Task: estimate the GGA-PBE result for AlSb [F-43m] (-2% uniaxial strain along [111]).
Answer: ΔE vs. the undeformed cell 3.383 meV per atom and uniaxial stress (+ tensile, − compressive) -1.773 GPa

Q: What does GGA-PBEsol give for orthorhombic Hf3SnO8 [Amm2]?
A: The directional harmonic mean hole mass ⟨1/m_h*⟩⁻¹ is 1.462 m_0.

Task: estimate the HSEsol result for CsCuMoS4 [F-43m].
Answer: computed band gap 2.30 eV

Q: What does r²SCAN+rVV10 give for Hf2CrN3 [P-3m1] (remark: not the ground state)?
A: The density of electronic states g(E) within roughly 0.2 eV on either side of the Fermi level is 0.288 states/eV per atom, the spin polarization P close to the Fermi level is -9.25 % and the max. atomic spin moment m_s is 2.328 μB.